First-principles data

| Crystal | Space group | System | Functional | Remark | Total magnetic moment per atom [μ_B/atom] |
|---|---|---|---|---|---|
| trigonal TlCdCrF<sub>6</sub> | No. 149 | - | vdW-DF2 | - | 0.3 |
| Fe2S3N | C2/m | C2/m order with 0% unlike pairs | r2SCAN+rVV10 | - | 0.2 |
| MnIrCoAl | F-43m | - | GGA-PBEsol | - | 1.0 |
| rhombohedral FrCrSe<sub>2</sub> | No. 166 | - | HSE06 hybrid DFT | - | 0.8 |
| cubic C<sub>4</sub>H<sub>12</sub>Br<sub>4</sub>FeAs | No. 216 | - | DD-RSH-CAM | - | 0.2 |
| tetragonal Pd<sub>6</sub>NiAg | No. 123 | +1% uniaxial strain along [001] | GGA-PBEsol | doubtful | 0.2 |
| orthorhombic Hf<sub>4</sub>Fe<sub>4</sub>Cu<sub>2</sub>Rh<sub>2</sub>AlIn<sub>3</sub> | No. 42 | - | HSE12s | - | 0.3 |
| tetragonal Fe<sub>5</sub>Si<sub>7</sub> | No. 107 | -2% biaxial strain in the (001) plane | GGA-PBEsol | - | 0.2 |
| tetragonal LaEuNi<sub>2</sub>O<sub>6</sub> | No. 123 | - | GGA-PBEsol | - | 0.6 |
| tetragonal FePdMn<sub>2</sub>N | No. 123 | - | GGA-PBEsol | - | 1.6 |
| cubic MoCo<sub>4</sub>Pt | No. 216 | +1% biaxial strain in the (001) plane | GGA-PBEsol | - | 0.5 |
| Mn2Au5 | C2/m | spins alternating (010) planes | r2SCAN meta-GGA | - | 0.0 |
| CoCu7 | Fm-3m | - | GGA-PBEsol | not the ground state | 0.1 |
| tetragonal UNi<sub>2</sub>B<sub>2</sub>C | No. 139 | - | PBEsol+SOC | - | 0.0 |
| orthorhombic La<sub>2</sub>CoO<sub>4</sub> | No. 64 | - | DFT-LDA | - | 0.3 |
| zircon gadolinium orthovanadate | - | +0.5% uniaxial strain along [110] | HSE06 hybrid DFT | - | 1.2 |